DFT results

## ZnO (space group F$\bar{4}$3m), negative charge carriers (e⁻)
PBEsol on HSE06 bands results
drift mobility at 300 K: 390 cm2/V·s
weighted mobility μ$_{w}$ at 300 K: 47 cm2/V·s
diffusivity at 300 K: 10 cm²/s
transport lifetime τ$_{tr}$ at 300 K: 56 fs
acoustic-phonon resistivity share ρ$_{ac}$/ρ to the nearest 5%: 25
modelled peak thermoelectric power factor at 300 K: 5.9 μW/(cm K²)

## ordered Mg$_{0.5}$Zn$_{0.5}$O (space group Pmc2$_{1}$), negative charge carriers (e⁻)
PBEsol on HSE06 bands results
carrier drift mobility in the a direction at 300 K: 200 cm2/V·s
μ$_{drift}$ (∥ b, 300 K): 200 cm2/V·s
300 K charge-carrier drift mobility parallel to the c-axis: 140 cm2/V·s